With r2SCAN, with a core hole, we obtain for MnAl3 [Pm-3m] (element: Al) a mean Al 2p3/2 core-level binding energy from core-hole calculations of 72.72 eV and a ΔEB of Al 2p3/2 (max − min over sites) of 0.00 eV.